{"compound": "Sc2TiMnSi2", "space_group": "P-4m2, tetragonal", "method": "DFT (PBEsol)", "lowest optical phonon frequency at Γ (imaginary shown as negative) [cm^-1]": 152.2}
{"compound": "Y2CoIn", "space_group": "Cmcm, orthorhombic", "method": "r2SCAN meta-GGA", "ΔEf [eV per atom]": -0.24}
{"compound": "ZnPo", "space_group": "F-43m", "system": "(110) surface, 20.0 Å film", "method": "mBEEF", "ionization potential (IP) [eV]": 4.94}
{"compound": "TaNi", "space_group": "P4/nmm, tetragonal", "method": "DFT (PBEsol)", "lowest optical phonon frequency at Γ (imaginary shown as negative) [cm^-1]": 141.0}
{"compound": "ZrCu6Ga6", "space_group": "C2/m", "system": "neutral Ga vacancy (site 1 of 3), 26-atom cell, from the pure elements", "method": "DFT-LDA", "remark": "doubtful: it includes the strain energy of another functional's geometry", "energy of formation [eV]": 2.04}
{"compound": "NbMoNi14", "space_group": "P4/mmm, tetragonal", "system": "substitutional cobalt on the nickel site (Co_{Ni}) (site 2 of 5), 1 out of 28", "method": "r2SCAN meta-GGA", "mean density of states in a window of roughly ±0.4 eV centred on EF [states/eV per atom]": 0.955, "near-EF spin polarization [%]": -50.13, "M_tot per cell [Bohr magnetons]": 8.926, "maximum atom-resolved spin moment [Bohr magnetons]": 2.110}
{"compound": "Zn2SiO4-II", "experiment": "Zn2SiO4 (willemite, R-3): band gap 5.4 eV", "method": "WC", "computed largest eigenvalue gap in the neighborhood of the Fermi level [eV]": 2.843, "computed E_LUMO − E_HOMO [eV]": 2.843}
{"compound": "VPd6Au2", "space_group": "C2/m, monoclinic", "method": "DFT (PBEsol)", "ΔEf [eV per atom]": -0.15}
{"compound": "K2NiF4-type Ca2SiO4", "space_group": "I4/mmm", "system": "Sb substituting for Ca, 1 in 10", "method": "HSE06 hybrid DFT", "M_tot per cell [Bohr magnetons]": 1, "maximum atom-resolved spin moment [Bohr magnetons]": 0.170}
{"compound": "ordered SrCaMg0.5Cd0.5P2", "space_group": "Cm, monoclinic", "method": "r2SCAN meta-GGA", "electron effective mass m* [m0]": 0.38}
{"compound": "2H-NbS2", "method": "r2SCAN meta-GGA", "mean density of states in a window of roughly ±0.4 eV centred on EF [states/eV per atom]": 0.689}
{"compound": "rock-salt HfC", "system": "substitutional fluorine on the carbon site (F_{C}), 1 out of 16", "method": "GAM", "remark": "doubtful", "substitution energy E_sub [eV]": -3.60}
{"compound": "RuSbP", "space_group": "Pmn2_1, orthorhombic", "system": "(110) surface plane, d_slab = 10.6 Å", "method": "DFT-LDA", "workfunction [eV]": 4.93}
{"compound": "Cs2Mo3As3", "space_group": "P-6m2, hexagonal", "system": "substitutional silicon on the arsenic site (Si_{As}) (site 2 of 2), 1 out of 12", "method": "DFT (PBEsol)", "mean density of states in a window of roughly ±0.4 eV centred on EF [states/eV per atom]": 0.599}
{"compound": "Sc6SiSe3S2", "space_group": "C2/m", "system": "In substituting for Sc (site 2 of 2), 1 in 18", "method": "r2SCAN+D3(BJ)", "mean density of states in a window of roughly ±0.4 eV centred on EF [states/eV per atom]": 0.443}
{"compound": "CoNi", "space_group": "R-3m, rhombohedral", "system": "(10-11) surface plane, d_slab = 8.5 Å", "method": "N12", "mean density of states in a window of roughly ±0.2 eV centred on EF [states/eV per atom]": 1.269, "near-EF spin polarization [%]": -76.51, "maximum atom-resolved spin moment [Bohr magnetons]": 1.685}
{"compound": "SrCa2Cu3O6", "space_group": "C2/m, monoclinic", "method": "HSE12s+SOC", "computed band gap [eV]": 0.00}
{"compound": "BaNb6ZnO9", "space_group": "Pmm2, orthorhombic", "system": "pair arrangement: intermediate", "method": "DFT (PBEsol)", "remark": "doubtful", "pair interaction energy (negative = attractive) [eV]": 0.222}
{"compound": "RhInBi", "space_group": "F-43m, cubic", "system": "(110) surface plane, d_slab = 20.5 Å", "method": "DFT-LDA", "remark": "doubtful: it includes the strain energy of another functional's geometry", "surface energy γ [J m⁻²]": 0.93}
{"compound": "21R-SiC", "space_group": "R3m", "system": "Mn substituting for Si (site 1 of 7), 14.3% Mn", "method": "HSE06 hybrid DFT", "computed E_LUMO − E_HOMO [eV]": 0.000, "M_tot per cell [Bohr magnetons]": 3, "maximum atom-resolved spin moment [Bohr magnetons]": 3.179}
{"compound": "ordered Cd0.5Zn0.5O", "space_group": "I-42d, tetragonal", "system": "substitutional copper on the zinc site (Cu_{Zn}), 1 out of 8", "method": "vdW-DF-cx", "M_tot per cell [Bohr magnetons]": 1.074, "maximum atom-resolved spin moment [Bohr magnetons]": 0.573}
{"compound": "Ba3In2Ge4", "space_group": "C2/m, monoclinic", "system": "(001) surface plane, d_slab = 17.4 Å", "method": "DFT (PBEsol)", "workfunction [eV]": 3.59}
{"compound": "Sc4Ir2Rh", "space_group": "R-3m, rhombohedral", "system": "(0001) surface plane, d_slab = 14.6 Å", "method": "HSE06 hybrid DFT", "mean density of states in a window of roughly ±0.2 eV centred on EF [states/eV per atom]": 0.522}
{"compound": "CaZnIn4", "space_group": "Cmcm, orthorhombic", "system": "(110) surface plane, d_slab = 8.6 Å", "method": "r2SCAN meta-GGA", "surface energy γ [J m⁻²]": 0.59}
{"compound": "La4N2SSe2", "space_group": "C2/m", "system": "(010) surface, 6.0 Å film", "method": "r2SCAN meta-GGA", "CBM depth below vacuum [eV]": 2.92}
{"compound": "Cd2HgSSeTe", "space_group": "C2, monoclinic", "method": "PET-OMat-S (machine-learned potential)", "incompressibility [GPa]": 42}
{"compound": "NaBe4As3", "space_group": "R-3m, rhombohedral", "system": "neutral vacancy on the arsenic sublattice (V_{As}) (8-fold site), 32-site supercell, all Δμ = 0 relative to the elemental phases", "method": "DFT (PBEsol)", "energy of formation [eV]": 2.14}
{"compound": "Cu3NbSe3Te", "space_group": "R3m", "system": "S substituting for Te, 1 in 4", "method": "SG4", "substitution energy E_sub [eV]": -0.67}
{"compound": "Cu2TeSe3", "space_group": "Cc", "system": "(010) surface, 5.7 Å film", "method": "r2SCAN meta-GGA", "CBM depth below vacuum [eV]": 4.73}
{"compound": "cubic AlP", "system": "substitutional nickel on the aluminum site (Ni_{Al}), 1 out of 27", "experiment": "undoped AlP (zincblende, F-43m): band gap 2.45 eV (298 K, indirect)", "method": "r2SCAN+rVV10", "computed largest eigenvalue gap in the neighborhood of the Fermi level [eV]": 0.850, "computed E_LUMO − E_HOMO [eV]": 0.193}
{"compound": "Mg2C3", "space_group": "C2/m, monoclinic", "system": "(100) surface plane, d_slab = 4.7 Å", "method": "DFT-LDA", "remark": "doubtful: it includes the strain energy of another functional's geometry", "surface energy γ [J m⁻²]": 1.57}
{"compound": "GeSi5C6", "space_group": "Cm, monoclinic", "system": "substitutional aluminum on the silicon site (Al_{Si}) (site 4 of 5), 10% Al doping", "method": "HISS", "mean density of states in a window of roughly ±0.4 eV centred on EF [states/eV per atom]": 0.029}